DFT results

formula  space group  method  result
LaAgIn2  I4/mmm  DFT-r2SCAN  imaginary part of the interband dielectric function at 3 eV 7.9; imaginary part of the interband dielectric function at 5 eV 6.6
GdCBr  C2/m  r²SCAN+rVV10  N(EF) 0.28 per eV per atom